Computed values

[r²SCAN+rVV10] tetragonal TiAl3(001)/monoclinic SrGa4O7(110) interface, fit 2 (remark: this method failed a lab check: work of separation): work of interfacial separation = 2.21 J/m^2
[DFT-r2SCAN] rhombohedral CoNiSi4 [R-3m]: formation energy = -0.42 eV/atom
[r²SCAN+rVV10] tetragonal Pd4Se(001)/monoclinic Bi2Ti4O11(100) interface (remark: this method failed a lab check: work of separation): work of interfacial separation = 0.791 J/m^2
[HSE06 + spin-orbit coupling] InP0.6875As0.3125/Al0.3125In0.6875As heterostructure (substrate: GaSb(110)): CBM of Al0.3125In0.6875As relative to InP0.6875As0.3125 = 0.0970 eV, VBM of InP0.6875As0.3125 relative to Al0.3125In0.6875As = -0.124 eV, calculated Eg(InAs0.3125P0.6875) = 0.606 eV, calculated Eg(In0.6875Al0.3125As) = 0.580 eV
[r²SCAN+rVV10] hexagonal In2Se3(10-10)/monoclinic LaVO4(001) interface: work of interfacial separation = 0.642 J/m^2, shortest nearest-neighbor distance across the interface = 2.20 Å, interface dipole potential = 0.593 eV
[DFT-r2SCAN] tetragonal Hf5N4 [I4/m]: formation energy = -1.70 eV/atom
[r²SCAN+rVV10] cubic Pt(110)/orthorhombic YScO3(001) interface, fit 2: shortest nearest-neighbor distance across the interface = 2.01 Å, interface dipole potential = 0.420 eV
[r²SCAN+rVV10] hexagonal Zr(10-10)/trigonal BaMg2As2(10-11) interface, fit 3 (remark: this method failed a lab check: work of separation): work of interfacial separation = 1.41 J/m^2
[r²SCAN+rVV10] hexagonal SrCuAs(10-10)/monoclinic Ga2O3(100) interface: work of interfacial separation = 0.559 J/m^2, shortest nearest-neighbor distance across the interface = 2.06 Å, interface dipole potential = -0.581 eV
[r²SCAN+rVV10] Fm-3m TaC(100) on Pmc21 AlInN2(010) [wurtzite (10-10)]: shortest nearest-neighbor distance across the interface = 2.19 Å, interface dipole potential = -0.339 eV
[r²SCAN+rVV10 with HSE06 band edges] Fmmm Cs2P3(111) on F-43m ScNiSb(100): VBM of Cs2P3 relative to ScNiSb = -0.429 eV, CBM of Cs2P3 relative to ScNiSb = 0.599 eV
[r²SCAN+rVV10] Fm-3m K2S(110) on Fm-3m PbS(110): work of interfacial separation = 0.557 J/m^2, shortest nearest-neighbor distance across the interface = 2.82 Å, interface dipole potential = -1.57 eV
[DFT-r2SCAN] OsRu/Al2O3 gate stack (remark: a learned potential made the glass; this method failed a lab check: effective work function on HfO₂): WF_eff = 4.63 eV
[r²SCAN+rVV10] Fm-3m HgF2(111) on R-3m RbErS2(0001): work of interfacial separation = 0.698 J/m^2, shortest nearest-neighbor distance across the interface = 2.84 Å, interface dipole potential = 4.35 eV
[r²SCAN+rVV10 with HSE06 band edges] tetragonal Ca4As2O(103)/cubic AlAs(110): VBM of Ca4As2O relative to AlAs = 0.399 eV, CBM of Ca4As2O relative to AlAs = 0.278 eV
[r²SCAN+rVV10 with HSE06 band edges] hexagonal AgCoO2(10-14)/orthorhombic RuAs2(010), fit 3: VBM of AgCoO2 relative to RuAs2 = -0.333 eV, CBM of AgCoO2 relative to RuAs2 = 1.46 eV